Calculated properties

Task: estimate the rev-vdW-DF2//r2SCAN+rVV10 result for NH2 adsorbed on GaN(10-10), with one NH2 on each top Ga and one H on each top N (coverage 1.01 per nm², intact) (remark: not checked against measurements).
Answer: ΔE_ads (negative means binding) -0.48 eV

Q: What does HSE06 give for the nitrogen-titanium pair (NO–TiIn) in cubic In₂O₃ (charge +1, spin 1/2, on the In site with 6 O at a mean 2.19 Å, about C1 symmetry, nucleus: In with 5 O at 2.09 to 2.20 Å and 1 N at 2.50 Å, 2.5 Å from the atom with the most spin) (remark: this charge is never the stable one)?
A: The e²Qq/h of ¹¹⁵In is -105 MHz, the ηQ is 0.63, the spin density integrated over the atom's Voronoi cell is 0.009 electrons, the Ns↑ − Ns↓ in the atom's PAW sphere is -0.007 electrons and the d-projected spin magnetization within the atom's PAW sphere is 0.010 electrons.

Q: What does optB88-vdW//rev-vdW-DF2 give for the reaction Mo(CH2CHCH2)Cp(CO)2* → Mo(CH2CCH2)Cp(CO)2* + H* on Mo(321) (remark: the same calculation in rev-vdW-DF2 missed its lab check; an adsorbate's ring lies on the surface, and has nearly left its metal; the barrier may be too low, as DFT didn't follow the whole path; the barrier may be far too high, as the path may not begin at the reactant's lowest pose)?
A: The forward activation barrier from the adsorbed reactant is 0.54 eV.

Q: What does r2SCAN+rVV10 give for the band of the Si-O stretch of OH bonded to Si (mixed with the symmetric N-C stretch of CH3 bonded to N; one mode per cell) at the reacting site after the step O-H* + HfCp(NMe2)3 → O-Hf(NMe2)3* + CpH on α-cristobalite SiO₂(101) slab bearing 4.9 single silanols (≡Si-OH) per square nanometer of surface (1.6 nm² cell) (remark: the product may have lower forms)?
A: The bond length averaged over the stretching bonds is 1.607 angstrom, the k∥ (Cartesian, interatomic, along the bond) is 28.7 eV/Å² and the proportion of the band due to the named motion is 57 %.

Q: What does ωB97M-V//ωB97X-D3(BJ) give for the reaction of GeCl₂(OCH₃)₂ with CH₃OH to form GeCl(OCH₃)₃ and HCl in the gas phase?
A: The enthalpy change from reactants to products at 298 K is 23.0 kJ mol⁻¹, the free enthalpy of reaction ΔrG at 100 °C and 1 bar is 29.5 kJ mol⁻¹, the free enthalpy of reaction ΔrG at 200 °C and 1 bar is 31.7 kJ mol⁻¹, the free enthalpy of reaction ΔrG at 300 °C and 1 bar is 33.9 kJ mol⁻¹ and the free enthalpy of reaction ΔrG at 400 °C and 1 bar is 36.0 kJ mol⁻¹.

Q: What does PBEsol on r2SCAN+rVV10 geometries give for a shorted capacitor of tetragonal (P4mm) PbZr0.5Ti0.5O3 (001) between Rh-ended RhAl(001) electrodes (17 cation planes thick, ending in (Zr,Ti)O2, ordered alloy, CsCl-type RhAl strained to fit the film, abrupt single-domain model) (remark: the same calculation in HSE06 missed its lab check; the electrode is strained by up to 5.2%; carriers spilled into the film in r2SCAN+rVV10, so barriers and fields reflect a pinned band edge, not the interface)?
A: The EC − EF at the interface that the polarisation points away from is 1.14 eV, the n-type Schottky barrier with polarisation pointing towards the interface is -0.18 eV, the Φp (P pointing away from the interface) is 1.28 eV and the Φp (P pointing toward the interface) is 2.60 eV.

Q: What does DD-PBE0 on HSE06 geometries give for a native silicon interstitial (Siᵢ) in 3C-SiC (space group F4̄3m) (3C polytype, charge +3, spin 1/2, about C3v symmetry, nucleus: Si with 4 C at 1.82 to 1.83 Å and 6 Si at 2.38 to 2.40 Å, part of the defect and with the most spin) (remark: the cell is far too small for this state; the isotropic part lacks core polarization)?
A: The ²⁹Si isotropic hyperfine coupling constant is -2.34 MHz and the axial spin-dipolar term b of the ²⁹Si A-tensor (A∥ = a_iso + 2b) is -2.28 MHz.

Q: What does r²SCAN give for hexagonal Re (space group P6₃/mmc) (in shear on (0001) along [1-100], other stresses relaxed) (remark: this method missed its lab check; in r2SCAN the structure is unstable, or nearly so, even before it's strained; earlier instabilities weren't tested)?
A: The τ_ideal (true shear stress, first peak) is 10.5 GPa and the ideal-strength-to-shear-modulus ratio is 0.063.

Task: estimate the r2SCAN on HSE06 geometries result for the phosphorus-yttrium pair (PSi–YHf) in tetragonal HfSiO₄ (space group I4₁/amd) (charge -1, spin 1/2, about C1 symmetry, nucleus: O with 1 P at 1.68 Å and 2 Hf at 2.11 to 2.18 Å, 1.68 Å from the atom with the most spin) (remark: this charge is never the stable one).
Answer: ¹⁷O quadrupolar coupling constant CQ -4.10 MHz and spin density integrated over the atom's Voronoi cell 0.162 electrons

Task: estimate the LAK on r2SCAN geometries result for an In atom (bonded to 5 O; 3.54 Å from the defect) at an O vacancy (charge 0; the missing O was bonded to 1 In, 1 Ga and 1 Zn; nearest metals Ga at 1.7 Å, Zn at 1.9 Å, In at 2.4 Å, Zn at 3.0 Å and Zn at 3.5 Å) in amorphous In-Ga-Zn-O (In:Ga:Zn = 4:2:3) (remark: such values missed their lab check, which had only other elements; a learned potential made the glass).
Answer: indium-115 quadrupolar coupling C_Q -161 MHz

Task: estimate the rev-vdW-DF2//r2SCAN+rVV10 result for AlEt3 adsorbed on Si(111), with one Cl on each top Si atom (coverage 0.87 per nm², intact) (remark: not checked against measurements; counts from the monomer, though the vapour can be largely dimers).
Answer: ΔE_ads (negative means binding) -0.50 eV

Q: What does HSE06 on r2SCAN geometries give for As-core undissociated 60° dislocation with Cr on the Ga site, in cubic GaAs (gallium arsenide) (space group F4̄3m) (Burgers vector 1/2⟨110⟩, line along ⟨110⟩, glide plane (111), core structure: glide set, with a 5/7 ring and a single period, one defect per 16.0 Å of line) (remark: the same calculation in r2SCAN missed its lab check in Si)?
A: The defect–dislocation binding energy at midgap EF, q = 0 at the core and q = -1 in the bulk, positive for attraction is 0.90 eV, the dislocation binding energy of the defect with charge 0, positive if attractive is 0.97 eV and the dislocation binding energy of the defect with charge -1, positive if attractive is 0.78 eV.